TlUS3 in Pm-3m by r2SCAN+rVV10 => E(VB) − E(VB−1) in the spin channel of the valence-band maximum 0.00 eV
CaGa3Ru2 in Cmcm, orthorhombic by r²SCAN => average atomic basin volume of calcium from Bader analysis 14.8 Å³, average atomic basin volume of ruthenium from Bader analysis 21.0 Å³, average atomic basin volume of gallium from Bader analysis 17.1 Å³
AgCaScTe3 in P21/m, monoclinic by HSE06 => calculated energy band gap 0.92 eV
Ba3Hf2Se7 in Cmmm, orthorhombic by HSE06 => calculated minimum direct energy gap 1.09 eV, bandgap calculated with spin–orbit coupling (SOC) 0.91 eV, calculated SOC-corrected minimum direct gap 0.91 eV
MnSe4Sn3 in Cmmm, orthorhombic by r2SCAN+rVV10 => K0 59 GPa
O8SiSn6 in P63mc, hexagonal by r2SCAN shifted to the HSE06 gap => refractive index in the long-wavelength limit 2.25, high-frequency relative permittivity 5.08, real refractive index (589 nm) 2.43, zero-frequency electronic birefringence Δn(0) 0.052, birefringence Δn at 589 nm 0.097, threshold energy for direct absorption of 1 per micrometer 2.65 eV
Ca2CoO6Pt in P-1, triclinic by r2SCAN+U => Ca-site Vzz -3.04 ×10²¹ V/m², asymmetry parameter of the electric field gradient at Ca 0.39, Ca NQCC (absolute value) 3.00 MHz, maximum calcium nuclear quadrupole resonance (NQR) frequency 0.633 MHz, Co-site Vzz 15.5 ×10²¹ V/m², asymmetry parameter of the electric field gradient at Co 0.04
Y5Ir2Te2 in Cmce by r2SCAN+rVV10 => N(EF) including spin-orbit coupling 0.64 per eV per atom
tetragonal adamantane (C10H16) by r2SCAN+rVV10 => valence-band separation Ev1 − Ev2 0.00 eV
GeRu2Sc in P4/mmm, tetragonal by r²SCAN => Ru–Ge nearest-neighbor distance 2.67 Å, Sc–Ru nearest-neighbor distance 2.67 Å
RbIn5Br6 in C2/m by r2SCAN+SOC => magnitude of the valence-band spin splitting 0.00 meV, α (VB spin splitting) 0.00 eV Å, spin splitting of the conduction band 0.00 meV, spin-splitting strength α in the conduction band 0.00 eV Å
La2Pa2Te7 in Imm2, orthorhombic by r2SCAN+rVV10 => volume per atom 32.0 A^3/atom
CoPtRh in I4mm, tetragonal by r²SCAN => stiffness coefficient c11 438 GPa, stiffness coefficient c12 117 GPa, stiffness coefficient c13 183 GPa, stiffness coefficient c33 315 GPa, stiffness coefficient c44 136 GPa, stiffness coefficient c66 74.7 GPa
Ho2Na3ScSe6 in C2/m, monoclinic by r2SCAN+rVV10 shifted to the HSE06 gap => refractive index in the long-wavelength limit 2.40, high-frequency relative permittivity 5.78, real refractive index (589 nm) 2.58, zero-frequency electronic birefringence Δn(0) 0.151, birefringence Δn at 589 nm 0.214, threshold energy for direct absorption of 1 per micrometer 3.29 eV
As4IrLa2Ni3 in P-4m2, tetragonal by r²SCAN => magnetic moment 0.12 μB per atom
Ca4HgCl8 in C2/m by r2SCAN+rVV10 => average atomic basin volume of calcium from Bader analysis 13.1 Å³, average atomic basin volume of mercury from Bader analysis 48.6 Å³, average atomic basin volume of chlorine from Bader analysis 34.4 Å³
DyOPZn in R-3m, rhombohedral by r²SCAN => electron effective mass in the ab plane 0.68 m_e, electron effective mass along [001] 0.91 m_e
ISrTeTl in R3m, rhombohedral by r2SCAN shifted to the HSE06 gap+SOC => calculated E_onset − Eg 0.15 eV, threshold energy for direct absorption of 10 per micrometer 3.19 eV, direct-transition absorption coefficient α(589 nm) 0.00 per μm, η_max of an ideal 0.5 μm thick solar cell (direct transitions only) 8.2 %
AlCrRhTi in F-43m, cubic by HSE06 => calculated bandgap Eg for a single spin orientation 1.54 eV
NaAl(CO3)(OH)2 (dihydroxyaluminum sodium carbonate) in Imma, orthorhombic by r²SCAN => CBM effective mass 0.57 m_e
CrCsH6Na2 in Pnnm, orthorhombic by r²SCAN => electron density-of-states effective mass 0.76 m_e, conduction band effective density of states Nc at room temperature 1.7e+19 cm⁻³, energy of the next same-spin conduction band above the lowest conduction band 0.13 eV, density-of-states mass md* for holes 36 m_e, effective density of states at the valence band edge at room temperature 5.4e+21 cm⁻³, E(VB) − E(VB−1) in the spin channel of the valence-band maximum 0.00 eV
Ti2AuAl3 in P63/mmc by r²SCAN => interband ε2 at 3 eV 12, interband ε2 at 5 eV 15
Pd5Pt4V4 in I4/m, tetragonal by r²SCAN => mean combined spin moment of each V atom and the polarization it induces 1.68 μB
D024 HfPt3 by r²SCAN => K0 251 GPa